TiCoGeSi (Pmn21), (100) surface, 7.6 Å film by r²SCAN => surface energy σ 1.5 J m⁻²
Ba2 Hf1 Se4(100) surface (No. 139), 12.8 Å slab by PBEsol => surface energy σ 0.4 J m⁻²
Ge1 Rh1 Ru1 Ta1 (No. 119) by PET-OMat-S (machine-learned potential) => formation energy per atom -0.4 eV per atom
Ga4 Ge1 N6 Zn1 (No. 8), neutral Ge-on-N antisite defect (Ge_N) (site 3 of 4), 36-atom supercell by PBEsol (remark: doubtful) => total magnetization of the cell 0.419 μ_B, maximum spin magnetic moment on a single atom 0.079 μ_B
RbNaCuAs (P21/m), neutral As vacancy, 32-atom cell, from the pure elements by r2SCAN+SOC (remark: doubtful: it includes the strain energy of another functional's geometry) => ΔE_f 3.7 eV
ordered Cs0.5Na0.5PbBr3 (No. 146), neutral missing Pb atom (v_Pb) (site 2 of 2), supercell size: 40 atoms, reference: pure elements by MACE-MPA-0 (machine-learned potential) => ΔE_f 3.1 eV
Ba2TiO4 (P21/c), Sr substituting for Ba (6-fold site), 1 in 8 by HSE06 => calculated width of the largest electronic gap close to E_F 5.745 eV, calculated E_gap (HOMO-LUMO) 5.745 eV
V11Fe (Immm) by HSE06 => density of states within about 0.4 eV of the Fermi energy 1.049 states/eV per atom